compound & symmetry & theory & result \\
\hline
YHfPt & Pnma, #62 & r²SCAN & N(EF) with SOC 0.65 per eV per atom; cohesive energy Ec including the spin-orbit interaction 6.07 eV per atom \\
Co2NiPd & P4/nmm, #129 & r²SCAN & average interband ε₂ between 800 and 2500 nm 49 \\
Y2Br2Cl & C2/m, #12 & r2SCAN+rVV10 & mean Bader basin volume V_Bader of Y 22.5 Å^3; mean Bader basin volume V_Bader of Br 33.2 Å^3; mean Bader basin volume V_Bader of Cl 26.6 Å^3 \\
BaAg4Sb3 & P4/mmm & r2SCAN+rVV10 & optical reflectivity R at 450 nm 47 %; optical reflectivity R at 550 nm 42 %; optical reflectivity R at 633 nm 38 %; optical reflectivity R at 650 nm 38 % \\